First-principles data

Calculations on the V_O–C complex in iridium oxide (IrO2) (P4_2/mnm, no. 136) (C coordination: 3 Ir + 1 O) with r2SCAN+rVV10 on rescaled r2SCAN geometries (remark: not checked against measurements) yield a binding energy of interstitial C to the vacancy (positive if they attract, without zero-point energy) of 4.56 eV and a binding energy of interstitial C to the vacancy (positive if they attract, with zero-point energy from r2SCAN) of 4.57 eV. Calculations on the reaction Zn-O + CH3OH → Zn-OCH3 + H-O of one molecule with one Zn-O bond in InGaZnO4 (amorphous) (at one 1.95 Å bond picked as typical, with the attacked Zn bonded to 4 O, and the leaving O to 2 Zn and 2 In at angles of 93°, 93° and 127° to the bond, before the molecule comes) with r2SCAN+rVV10 (remark: a learned potential made the glass) yield a Bader charge of the attacked Zn of 1.31 e and a Bader charge of the leaving O of -1.27 e. Calculations on a surface N atom (bonded to H and Si, and to Si of the adsorbate; accepting an H bond from N, donating an H bond to N; 0.1 Å above the adsorbate-free surface's top heavy atom) beside the adsorbed product of the step N-H* + SiH(NMe2)3 → N-Si(NMe2)3* + H2 on NH2- and NH-covered beta-phase Si3N4(0001) (6.0 and 6.0 per nm², respectively) (adsorbate coverage of 0.67 per nm²) with PBEsol ΔSCF on r2SCAN+rVV10 geometries (remark: its lab check passed, but had no case like this; the product may have lower forms) yield a core-level N 1s binding energy (from the vacuum level of the adsorbate-free surface, calibrated to one measured line) of 401.32 eV and a core-level N 1s binding-energy shift (relative to the substrate's own line) of 0.77 eV. With PBEsol ΔSCF on r2SCAN geometries, we obtain for P on In's site next to P on In's site in zinc-blende InP (F-43m) (charge -2, atom: In with 4 P at 2.51 to 2.60 Å, 4.1 Å from the defect) (remark: such values missed their lab check, which had only other elements; one k-point can split like atoms by about 0.3 eV) a core-level In 3d binding-energy shift (relative to the perfect crystal) of -0.58 eV. With optB88-vdW//rev-vdW-DF2, we obtain for the reaction Rh(hfac)(CO)2* → Rh(CO)2* + hfac* on Rh(111) precovered with 11.4 Al per nm² (1.57 nm² cell, hfac: hexafluoroacetylacetonate) (remark: the same calculation in rev-vdW-DF2 missed its lab check on clean surfaces' barriers; the surface itself rearranges; it may split as it lands; the layer has a lower arrangement that the search missed; the search may have missed a lower arrangement of the layer) an activation barrier from the adsorbed reactant of 0.56 eV. Calculations on H loss from adsorbed H2O to give OH* and H* on Ir(211) after preadsorption of 1.6 C5H5 per nm² (in-plane cell area 1.82 nm²) with harmonic transition-state theory on RPBE//rev-vdW-DF2 yield a log10 of the forward rate constant in s⁻¹ (200 °C) of 8.4, a log10 of the forward rate constant in s⁻¹ (300 °C) of 9.1, a log10 of the forward rate constant in s⁻¹ (400 °C) of 9.6 and a log10 of the backward rate constant in s⁻¹ (300 °C, per site at unit coverages) of 3.2. With ωB97M-V//ωB97X-D3(BJ), we obtain for the product complex of the gas-phase ligand exchange Rh(CH2CHCH2)3 + Al(N(CH3)2)3 → Rh(CH2CHCH2)2(N(CH3)2) + Al(CH2CHCH2)(N(CH3)2)2 (singlet) (remark: not checked against measurements) an enthalpy at 298 K relative to the separated reactants of -81.9 kJ/mol. Calculations on the complex formed by H at an interstitial site and W incorporated on the Hf sublattice in monoclinic HfO2 (P2_1/c, no. 14) (charge +1, spin 1, about C1 symmetry, nucleus: O with 1 H at 0.98 Å, 1 W at 2.15 Å and 2 Hf at 2.20 to 2.25 Å, 2.15 Å from the atom with the most spin) with PBEsol on HSE06 geometries yield an isotropic ¹⁷O hyperfine coupling a of 3.45 MHz, an axial ¹⁷O hyperfine coupling b (A∥ = a + 2b) of 0.93 MHz, a quadrupole coupling eQVzz/h of ¹⁷O of -5.37 MHz and a net spin on the atom (in its Voronoi cell) of 0.046 electrons.